Al2O3 (amorphous, 7.2 surface OH per nm²), O atom (bonded to C, and to Al of the surface; accepting an H bond from O) of intact adsorbed 2,2,6,6-tetramethyl-3,5-heptanedione (enol), coverage 0.45 per nm²
functional: r2SCAN ΔSCF on r2SCAN+rVV10 geometries
remark: its lab check passed, but had no case like this; one small patch, and a learned potential made the glass; the surface is metastable, as it has a lower form
core-level O 1s binding energy (from the vacuum level of the adsorbate-free surface, calibrated to one measured line): 537.56 eV
core-level O 1s binding-energy shift (relative to the substrate's own line): 1.53 eV
initial-state part of the O 1s shift (relative to the substrate's own line): 1.58 eV
final-state (screening) part of the O 1s shift (relative to the substrate's own line): -0.05 eV

bare β-Si3N4(0001), O atom (bonded to H and O; donating an H bond to N) of intact adsorbed H2O2, coverage 0.67 per nm²
functional: r2SCAN ΔSCF on r2SCAN+rVV10 geometries
remark: its lab check passed, but had no case like this; the surface is metastable, as it has a lower form; at best metastable, as a reacted form is lower; less sure, as electrons probably drifted into a level that the hole pulls down
core-level O 1s binding energy (from the vacuum level of the adsorbate-free surface, calibrated to one measured line): 538.17 eV

clean Cu2O(111) slab, O atom (in CH3O3S; bonded to S, and to Cu of the surface) of reacted MeSO3H (split into CH3O3S (on Cu) and H (on O)), coverage 0.81 per nm²
functional: r2SCAN ΔSCF on r2SCAN+rVV10 geometries
remark: its lab check passed, but had no case like this; another termination may be more stable; the surface is metastable, as it has a lower form; includes a rearrangement of the slab; other products may be lower
core-level O 1s binding energy (from the vacuum level of the adsorbate-free surface, calibrated to one measured line): 537.11 eV
core-level O 1s binding-energy shift (relative to the substrate's own line): 1.37 eV
initial-state part of the O 1s shift (relative to the substrate's own line): -0.26 eV
final-state (screening) part of the O 1s shift (relative to the substrate's own line): 1.63 eV

amorphous Si2N2O surface bearing 1.7 NH2, 3.4 OH and 3.4 NH nm⁻², surface O atom (bonded to H and Si, and to Al of the adsorbate; donating an H bond to O; 1.3 Å below the adsorbate-free surface's top heavy atom) beside intact adsorbed AlMe2Cl, coverage 0.85 per nm²
functional: PBEsol ΔSCF on r2SCAN+rVV10 geometries
remark: its lab check passed, but had no case like this; one small patch, and a learned potential made the glass; the surface is metastable, as it has a lower form
core-level O 1s binding energy (from the vacuum level of the adsorbate-free surface, calibrated to one measured line): 537.72 eV
core-level O 1s binding-energy shift (relative to the substrate's own line): 1.37 eV

La2O3(0001) (hexagonal phase, clean surface), surface O atom (bonded to 2 La, and to Mo of the adsorbate; 1.0 Å above the adsorbate-free surface's top heavy atom) beside intact adsorbed MoF6, coverage 0.83 per nm²
functional: r2SCAN ΔSCF on r2SCAN+rVV10 geometries
remark: its lab check passed, but had no case like this; partly dissociated, with a bond stretched by over 18%; at best metastable, as a reacted form is lower; a bond of the surface opens; a little less sure, as it converged slowly
core-level O 1s binding energy (from the vacuum level of the adsorbate-free surface, calibrated to one measured line): 536.12 eV

bare zinc-blende ZnS(110), O atom (bonded to H and C; donating an H bond to S) of intact adsorbed acetic acid, coverage 0.82 per nm²
functional: r2SCAN ΔSCF on r2SCAN+rVV10 geometries
remark: its lab check passed, but had no case like this
core-level O 1s binding energy (from the vacuum level of the adsorbate-free surface, calibrated to one measured line): 539.41 eV

hydroxylated (111) surface of bixbyite-type In2O3 with a bridging OH coverage of 3.4 nm⁻², surface O atom (bonded to In, and to Ti of the adsorbate; 0.6 Å above the adsorbate-free surface's top heavy atom) beside the adsorbed product of the step O-H* + Ti(OiPr)4 → O-Ti(OiPr)3* + iPrOH, coverage 0.56 per nm²
functional: PBEsol ΔSCF on r2SCAN+rVV10 geometries
remark: its lab check passed, but had no case like this; the product may have lower forms
core-level O 1s binding energy (from the vacuum level of the adsorbate-free surface, calibrated to one measured line): 534.55 eV
core-level O 1s binding-energy shift (relative to the substrate's own line): 0.50 eV

clean (001) face of TiSi2 in the C54 structure, O atom (in C3CoO3; bonded to C, and to Ti of the surface; O-C 1.18 Å, O-surface Ti 2.43 Å) of reacted Co(CO)3(NO) (split into C3CoO3 (on Si and Ti), N (on Si and Ti) and O (on Si and Ti)), coverage 0.64 per nm²
functional: r2SCAN ΔSCF on r2SCAN+rVV10 geometries
remark: its lab check passed, but had no case like this; the thin slab distorts; the surface is metastable, as it has a lower form; other products may be lower
core-level O 1s binding energy (from the Fermi level, calibrated to one measured line): 532.79 eV

InGaZnO4 (amorphous, 6.9 surface OH per nm²), O atom (in ClH2OSi; bonded to H and Si; donating an H bond to O) of the adsorbed product of the step O-SiHCl2* + H2O → O-SiHCl(OH)* + HCl (earlier: SiHCl3 binds at O-H and loses Cl as HCl), coverage 0.86 per nm²
functional: r2SCAN ΔSCF on r2SCAN+rVV10 geometries
remark: its lab check passed, but had no case like this; one small patch, and a learned potential made the glass; the surface is metastable, as it has a lower form; the product may have lower forms
core-level O 1s binding energy (from the vacuum level of the adsorbate-free surface, calibrated to one measured line): 536.67 eV
core-level O 1s binding-energy shift (relative to the substrate's own line): 2.12 eV
initial-state part of the O 1s shift (relative to the substrate's own line): 0.14 eV
final-state (screening) part of the O 1s shift (relative to the substrate's own line): 1.98 eV

monoclinic HfO2(010) film with Mo(110) top and bottom electrodes and 5.6 × 10¹⁴ cm⁻² of extra oxygen, O atom (bonded to 1 Hf at 2.10 Å and 3 Mo at 2.11 to 2.29 Å; 2.2 Å from the defect's centre; 1.5 Å into the monoclinic HfO2(010) from the electrode's outer plane) at an O vacancy (1.7 Å into the monoclinic HfO2(010) from the electrode's outer plane) in a stack
functional: r2SCAN ΔSCF
remark: atoms' shifts narrowly missed their lab check; one small model of the interface; the oxide's binding energies are probably too high
core-level O 1s binding energy (from the Fermi level, calibrated to one measured line): 530.78 eV

α-cristobalite SiO2(101) with 4.9 Cl per nm², O atom (in O3; bonded to O, and to Si of the surface) of reacted O3 (turned into ClO3 (with Cl from the slab, on Si)), coverage 0.61 per nm²
functional: PBEsol ΔSCF on r2SCAN+rVV10 geometries
remark: its lab check passed, but had no case like this; other products may be lower; less sure, as electrons probably drifted into a level that the hole pulls down
core-level O 1s binding energy (from the vacuum level of the adsorbate-free surface, calibrated to one measured line): 538.29 eV
core-level O 1s binding-energy shift (relative to the substrate's own line): -0.11 eV

aminated monoclinic HfO2(001), with 3.8 bridging NH2 and 3.8 bridging OH per nm², surface O atom (bonded to H and 2 Hf; donating an H bond to O; 0.4 Å below the adsorbate-free surface's top heavy atom) beside reacted ClF3 (split into ClF (with no bond to the surface) and 2 × F (on Hf)), coverage 0.95 per nm²
functional: r2SCAN ΔSCF on r2SCAN+rVV10 geometries
remark: its lab check passed, but had no case like this; the surface is metastable, as it has a lower form; other products may be lower
core-level O 1s binding energy (from the vacuum level of the adsorbate-free surface, calibrated to one measured line): 535.93 eV
core-level O 1s binding-energy shift (relative to the substrate's own line): 1.22 eV
initial-state part of the O 1s shift (relative to the substrate's own line): 0.31 eV
final-state (screening) part of the O 1s shift (relative to the substrate's own line): 0.91 eV

O-precovered Ru(0001) (0.25 ML, hcp sites, 2×2), O atom (in C12H9Co2O6; bonded to C; O-C 1.18 Å) of reacted dicobalt hexacarbonyl tert-butylacetylene (split into C12H9Co2O6 (on O and Ru) and H (on Ru)), coverage 0.57 per nm²
functional: PBEsol ΔSCF on r2SCAN+rVV10 geometries
remark: its lab check passed, but had no case like this; other products may be lower
core-level O 1s binding energy (from the Fermi level, calibrated to one measured line): 531.16 eV

clean GaAs(110) slab, O atom (bonded to 3 Ga of the surface) of reacted N2O (split into N2 (with no bond to the surface) and O (on Ga)), coverage 0.74 per nm²
functional: HSE06 ΔSCF on r2SCAN+rVV10 geometries
remark: its lab check passed, but had no case like this; other products may be lower
core-level O 1s binding energy (from the vacuum level of the adsorbate-free surface, calibrated to one measured line): 535.01 eV

Si(100)-(2×1):H,OH with one of each on every dimer and all OH along the same edge of the row, surface O atom (bonded to H and Si, and to Ga of the adsorbate; donating an H bond to O; 0.1 Å below the adsorbate-free surface's top heavy atom) beside intact adsorbed GaCl3, coverage 0.85 per nm²
functional: HSE06 ΔSCF on r2SCAN+rVV10 geometries
remark: its lab check passed, but had no case like this; the surface is metastable, as it has a lower form
core-level O 1s binding energy (from the vacuum level of the adsorbate-free surface, calibrated to one measured line): 537.57 eV

bare Co(0001), O atom (bonded to C, and to Co of the surface; one of 2 alike) of intact adsorbed tricarbonyl(1,3-cyclohexadiene)ruthenium, coverage 1.19 per nm²
functional: PBEsol ΔSCF on r2SCAN+rVV10 geometries
remark: its lab check passed, but had no case like this
core-level O 1s binding energy (from the Fermi level, calibrated to one measured line): 530.93 eV